{"formula": "La4MnPdN4", "sg": "Cmmm, orthorhombic", "xc": "r2SCAN-L", "magnetic moment [μB per atom]": 0.35}